DFT (PBEsol) run on Rh(111) with no preadsorbed species, band of the in-plane vibration of H bonded to three Rh (the lower in wavenumber of 2 such; one mode per cell) at the reacting site before the step Cl* + H* → HCl (earlier: HCl dissociates at a bond to H), in-plane cell area of 1.0 nm² (remark: such values missed their lab check in r2SCAN+rVV10) finished: harmonic frequency ω = 781 cm-1
HSE06 at r²SCAN's lattice run on alpha-quartz GeO2, vacancy-H pair (V_Ge–H_i), charge -3, C1 symmetry, local vibrational mode: the 2nd highest of 3, a bend or wag of H across its bond to O finished: vibrational wavenumber in the harmonic approximation using a cell with 72 sites and a single k point = 1316 cm-1
rev-vdW-DF2 run on amorphous InGaZnO4 with 6.9 OH/nm², band of the O-H stretch of hydrogen-bonded OH bonded to two Zn (one mode per cell) at the reacting site before the step O-H* + O-WF5* → (O)2WF4* + HF (earlier: WF6 binds at O-H and loses F as HF), in-plane cell area of 1.2 nm² (remark: such values missed their lab check in r2SCAN+rVV10; one small patch, and a learned potential made the glass) finished: harmonic frequency ω = 3553 cm-1
r²SCAN+rVV10 run on NH2/H-terminated Si(100)-(2×1) (one of each per dimer, all NH2 on the same side of the dimer row), band of the Si-N stretch of NH2 bonded to Si (3 modes per cell) at the reacting site after the step N-H* + MoO2Cl2 → N-MoO2Cl* + HCl, in-plane cell area of 1.2 nm² (remark: the product may have lower forms) finished: intensity-weighted band centre (harmonic) = 808 cm-1, harmonic frequency with H replaced by D = 761 cm-1
rev-vdW-DF2 run on Mo(110) with no preadsorbed species, band of the C-H stretch of CH2 bonded to C and two Mo (the higher in wavenumber of 2 such; one mode per cell) at the reacting site after the step Et* → CH2=CH2* + H* (earlier: Et is adsorbed alone), in-plane cell area of 1.1 nm² (remark: such values missed their lab check in r2SCAN+rVV10; the product may have lower forms) finished: harmonic frequency ω = 3001 cm-1
rev-vdW-DF2 run on AlN(10-10) passivated with one OH group on every outermost Al and one H atom on every outermost N, band of the bend of NH bonded to three Al (mixed with the Mo-O stretch of O bonded to Mo; the highest in wavenumber of 3 such; one mode per cell) at the reacting site after the step O-H* + MoO2Cl2 → O-MoO2Cl* + HCl, in-plane cell area of 0.9 nm² (remark: the product may have lower forms) finished: harmonic frequency ω = 970 cm-1
rev-vdW-DF2 run on OH-terminated α-cristobalite SiO2(101) with 4.9 single Si-OH groups per nm², band of the bend of OH bonded to Hf and Si (one mode per cell) at the reacting site after the step O-H* + Hf(OEt)4 → O-Hf(OEt)3* + EtOH, in-plane cell area of 1.6 nm² (remark: such values missed their lab check in r2SCAN+rVV10; the product may have lower forms) finished: harmonic frequency ω = 892 cm-1
DFT (PBEsol) run on Ru(0001) with no preadsorbed species, band of the symmetric N-C stretch of CH3 bonded to N (one mode per cell) at the reacting site before the step NMe2* → NMe* + CH3* (earlier: NMe2 is adsorbed alone), in-plane cell area of 1.0 nm² (remark: such values missed their lab check in r2SCAN+rVV10) finished: harmonic frequency ω = 926 cm-1
RPBE run on molybdenite (MoS2) in No. 194, F-H pair (F_S–H_i), 2H polytype, at the measured lattice, charge -1, Cs symmetry, local vibrational mode: the 2nd highest of 4 finished: harmonic frequency ω = 1106 cm-1
r2SCAN meta-GGA run on InP (indium phosphide), N-vacancy pair (N_P–V_In), charge -3, C3v symmetry, local vibrational mode: the 2nd highest of 2, in a phonon gap (remark: its lab check passed, but had no case like this; less sure, as it changed much with one k-point) finished: harmonic frequency ω = 226 cm-1, harmonic frequency ω with nitrogen-15 substituted for the defect's nitrogen-14 atom = 222 cm-1
PBEsol at r²SCAN's lattice run on 4H-SiC, B-O pair (B_Si–O_i), 4H polytype, charge 0, C1 but nearly Cs symmetry, local vibrational mode: the 3rd highest of 3 (remark: may lie within the host's longitudinal optical band) finished: harmonic frequency ω = 986 cm-1
DFT (PBEsol) run on bare Ag(111), band of the antisymmetric C-H stretch of CH3 bonded to N (4 modes per cell) at the reacting site after the step SiMe3(NMe2) → SiMe3* + NMe2*, 1.2 nm² cell (remark: such values missed their lab check in r2SCAN+rVV10; the product may have lower forms) finished: intensity-weighted band centre (harmonic) = 2899 cm-1
r²SCAN+rVV10 run on hydroxylated α-Al2O3(0001), with 15.3 bridging OH per nm², band of the scissor of CH2 bonded to two C (mixed with the antisymmetric deformation of CH3 bonded to C; one mode per cell) at the reacting site after the step O-H* + Si(nPr)Cl3 → O-Si(nPr)Cl2* + HCl, 1.4 nm² cell (remark: such values missed their lab check in r2SCAN+rVV10; the product may have lower forms) finished: harmonic frequency ω = 1499 cm-1
HSE06 at r²SCAN's lattice run on ZnSe (zinc selenide), Cl-Li pair (Cl_Se–Li_Zn), charge 0, C3v symmetry, local vibrational mode: the 2nd highest of 2 finished: vibrational wavenumber in the harmonic approximation using a cell with 64 sites and a single k point = 284 cm-1
HSE06 hybrid DFT run on diamond-cubic Ge in Fd-3m, B on Ge's site next to Si on Ge's site, at the measured lattice, charge -1, C3v symmetry, local vibrational mode: the highest of 4, mainly a stretch of Si-B finished: vibrational wavenumber in the harmonic approximation using a cell with 64 sites and a single k point = 607 cm-1
HSE06 at r²SCAN's lattice run on AlAs (aluminum arsenide), Be-Si pair (Be_Al–Si_Al), charge 0, Cs symmetry, local vibrational mode: the highest of 3 finished: vibrational wavenumber in the harmonic approximation using a cell with 64 sites and a single k point = 493 cm-1